compound; symmetry; system; functional; remark; electron effective mass [m_e]
trigonal ordered GaTe₀.₂₅Se₀.₂₅S₀.₅; P3m1; 1 + 1 superlattice; r2SCAN+D3(BJ); -; 0.19
trigonal ordered K₀.₅Na₀.₅CuSe; P3̄m1; -; r2SCAN; -; 0.10
LiAuS; Cmcm; -; TM; -; 0.48
Sc2AlGaN4; Pm; 1 + 1 superlattice; LDA; -; 0.35
wurtzite MgS; P6₃mc; -; mTASK; -; 0.33
tetragonal MgBaSbH; P4/nmm; -; PBEsol; -; 0.43
Li2TaNbFe2Sn2; P-4m2; 1 + 1 superlattice; HLE16; -; 0.38
trigonal SrNa₂S₂; P3̄m1; -; HSE06; -; 0.29
orthorhombic GaAlTe₃; Pmm2; 2 + 2 superlattice; r2SCAN; doubtful; 0.43
tetragonal ordered BaMo₀.₅W₀.₅O₄; I4̄; 1 + 1 superlattice; PBEsol; doubtful; 1.88
Ba2AlGaSn2H2; P3m1; 1 + 1 superlattice; HSE06; doubtful; 0.30
trigonal SrNa₂SeS; P3m1; 3 + 3 superlattice; PBEsol; -; 0.24
orthorhombic ordered Ga₂Se₂Te₀.₅S₀.₅; Imm2; 1 + 1 superlattice; LDA; -; 0.18
monoclinic ordered Cs₀.₅Rb₀.₅HTe; Pm; 1 + 1 superlattice; PBEsol; doubtful; 0.49
CdSiAsP; P-4; 2 + 2 superlattice; PBEsol; -; 0.37
RbZnAs; P63/mmc; -; rMS-RPBEl; -; 0.04